Simulation summary

CsKNaP (No. 164) / r2SCAN / calculated smallest direct gap 0.758 eV
AlAsO$_4$ (No. 82) / mBJ / calculated smallest direct gap 7.330 eV
Pb$_4$ZnTeSe$_4$ (No. 87) / M05 / calculated smallest direct gap 2.208 eV
TlTaF6 (R-3m) / GW (G₀W₀@HSE06) / calculated smallest direct gap 9.399 eV
In$_5$AlP$_6$ (No. 115) / TPSSh / calculated smallest direct gap 1.611 eV
MgZn$_5$Se$_6$ (No. 156) / r²SCAN0 / calculated smallest direct gap 3.555 eV
VOCl$_2$Br (No. 12) / DD-RSH-CAM / calculated smallest direct gap 2.264 eV
Mg$_2$ZnO$_3$ (No. 129) / HSE06 / calculated smallest direct gap 4.931 eV